orthorhombic Bi2In4O9 (Pbam, No. 55) was studied in DFT (r2SCAN), where its volume equals 15.5 Å³/atom.
Within r2SCAN+rVV10, Y2AsO (Pmmn) is found to have a volume of 20.8 Å³/atom.